Computed values

crystal, case, method, remark, result
"InGaZnO₄ (amorphous, low density, 4.75 g/cm³)", "In atom (bonded to 5 O at 2.03 to 2.23 Å), pristine, quenched model 2", LAK on r2SCAN geometries, "such values missed their lab check, which had only other elements; a learned potential made the glass", C_Q(¹¹⁵In) 403 MHz
metal-insulator-metal stack of monoclinic (010) HfO₂ with (001) TiN electrodes and an additional oxygen dose of 3.7 × 10¹⁴ atoms/cm², Hf atom (bonded to 5 O at 1.99 to 2.19 Å and 1 F at 2.02 Å; bonded to the added F; 3.6 Å into the monoclinic HfO2(010) from the electrode's outer plane) at interstitial F (2.6 Å into the monoclinic HfO2(010) from the electrode's outer plane) in a stack, PBEsol ΔSCF on r2SCAN geometries, atoms' shifts narrowly missed their lab check; one small model of the interface; includes a wider rearrangement of the stack; the oxide's binding energies are probably too high, "Hf 4f chemical shift with respect to HfF₄ vapour (solid's binding energy from the Fermi level, vapour's from the vacuum level) -8.82 eV"
"Ge(110), with one H on each top Ge atom", "etch step (*Ge)(*GeH)2GeH + H2O(g) + NH3(g) → (*Ge)(*GeH)2Ge(OH) + H2(g) + NH3(g) (H2O replacing H, with NH3 as the proton's relay), 1.36 nm² cell", r2SCAN+rVV10, "its k-points omit Γ, so the gap may be too wide", "slab LUMO energy vs. vacuum after reaction, with any gas-phase product removed -3.01 eV"
amorphous Al₂O₃ surface with an OH density of 7.2 nm⁻², "reaction [C6H6N]* + WF6 → F* + [C6H6N]WF5 at a full inhibitor layer of aniline (bound by aniline + OH* → C6H6N* + H2O; 4.5 per nm²), less one molecule per cell,, at a gas pressure of 10 Pa, in a 1.11 nm² simulation cell", transition-state theory on optB88-vdW//r2SCAN+rVV10, "not checked against measurements; from a constrained structure, not a true saddle; one patch of a glass that a learned potential made; the slab has a lower form; with estimated vibrations", "Arrhenius activation energy for reaction from the adsorbed state (400 °C) 1.40 eV; log10 k_fwd (k_fwd in s⁻¹, adsorbed reactant) at 400 °C 2.8; log10 of the reactive uptake coefficient at 400 °C -9.6"
amorphous In-Ga-Zn-O (In:Ga:Zn = 4:1:1), "O atom (bonded to 4 In; 3.11 Å from the defect) at an O vacancy (charge +2; the missing O was bonded to 4 In; nearest metals In at 2.2 Å, In at 2.2 Å, In at 2.7 Å, In at 3.4 Å and In at 3.7 Å)", HSE06 on r2SCAN geometries, such values missed their lab check; a learned potential made the glass; includes a lasting rearrangement of the glass, ¹⁷O NMR quadrupolar coupling parameter C_Q -2.01 MHz
pristine Mo(110), "surface Mo atom (bonded to 10 Mo, and to S of the adsorbate; 0.1 Å above the adsorbate-free surface's top heavy atom; one of 2 alike) beside intact adsorbed EtSH, 0.89 nm⁻² coverage", PBEsol ΔSCF on r2SCAN+rVV10 geometries, "its lab check passed, but had no case like this; at best metastable, as a reacted form is lower", molybdenum 3d5/2 electron binding energy below the Fermi level after calibration against a single experimental peak 227.70 eV; molybdenum 3d5/2 core-electron binding energy shift (ΔCEBE) from the same level in the substrate -0.19 eV
amorphous In-Ga-Zn-O (In:Ga:Zn = 5:1:3), "Ga atom (neighbours O at 1.79, 1.84 and 1.84 Å; nearest metal In at 3.01 Å; 2.13 Å from the defect) with the most spin in its sphere at an O vacancy (charge +1; the missing O was bonded to 2 In, 1 Ga and 1 Zn; nearest metals Ga at 2.1 Å, In at 2.2 Å, In at 2.5 Å, Zn at 2.5 Å and In at 3.5 Å)", LAK on r2SCAN geometries, not checked against measurements; a learned potential made the glass; the structure isn't a minimum in HSE06; it may ionize in a larger cell; the isotropic part lacks core polarization; this form is never the stable one in HSE06, Ga-69 isotropic HFCC 585 MHz; smallest-magnitude ⁶⁹Ga A-tensor principal value 547 MHz; intermediate-magnitude principal value of the ⁶⁹Ga hyperfine tensor 550 MHz; principal ⁶⁹Ga HFCC (largest in magnitude) 659 MHz
elemental silicon, "Pt_Si–Fᵢ, charge 0, spin 1/2, about Cs symmetry, nucleus: Si with 4 Si at 2.35 to 2.37 Å, 3.81 Å from the atom with the most spin, mean of 2 alike", DD-PBE0 on HSE06 geometries, sensitive to the k-mesh, net spin within the atom's Voronoi cell 0.041 electrons
Cu_1 on Nb(110), -, GGA-PBEsol, the same calculation in r2SCAN+rVV10 missed its lab check on barriers, adatom migration barrier for hopping in the most favorable direction 0.276 eV
zinc-blende carborundum, "Na_Si defect, neutral defect with 3 unpaired electrons, concentration 1 × 10²⁰ cm⁻³, T = 300 K, RTA", PBEsol (partly with r2SCAN force constants) + T-matrix and Boltzmann transport, "the same calculation in r2SCAN missed its lab check; leaves out scattering by the defect's spin or reorientation; may not be converged in the phonon mesh; the change in the bonds probably reaches beyond the atoms calculated; from a small supercell, whose images affect the defect strongly", frequency below which phonons carry 50% of the heat 2.5 THz; phonon MFP Λ at κ_cum/κ_L = 50% 1300 nm
monoclinic hafnium dioxide, "Si_Hf–Nᵢ, charge 0, spin 1/2, about C1 symmetry, nucleus: N with 1 O at 1.33 Å, 1 Si at 1.87 Å and 2 Hf at 2.32 to 2.77 Å, part of the defect and with the most spin", HSE, this charge is never the stable one, smallest-magnitude principal value of the ¹⁴N hyperfine tensor -8.03 MHz; nitrogen-14 hyperfine interaction tensor eigenvalue with the middle absolute value -10.2 MHz; largest-magnitude principal value of the ¹⁴N hyperfine tensor 104 MHz; core-polarization correction to the ¹⁴N Fermi-contact hyperfine coupling -37.5 MHz
"SiHCl₂ adsorbed on (100)-oriented, Co/Si-terminated CoSi after predeposition of 20.5 Co atoms per nm²", in-plane cell area 1.17 nm², rev-vdW-DF2, an adsorbed state may be short-lived, q_ads (Bader) -0.18 e; ΔΦ_ads -0.08 eV; largest harmonic frequency of the adsorbed species 1476 cm^-1